| Compound | Symmetry | System | Method | Remark | ²³Na isotropic hyperfine coupling constant [MHz] | Anisotropic ²³Na hyperfine constant b (A∥ = a + 2b) [MHz] |
|---|---|---|---|---|---|---|
| MgO | Fm-3m | Na on Mg's site next to interstitial H, charge -1, spin 1/2, about C3v symmetry, nucleus: Na with 1 H at 1.84 Å and 6 O at 2.18 to 2.30 Å, part of the defect, 1.84 Å from the atom with the most spin | PBEsol on HSE06 geometries | this charge is never the stable one; the isotropic part lacks core polarization | 6.30 | 4.18 |
| ZnO | - | silver–sodium complex (Ag_Zn–Na_Zn), charge -1, spin 1/2, about Cs symmetry, nucleus: Na with 4 O at 2.17 to 2.25 Å, part of the defect, 2.96 Å from the atom with the most spin | HSE06 | sensitive to the k-mesh; the isotropic part lacks core polarization | -3.92 | -0.56 |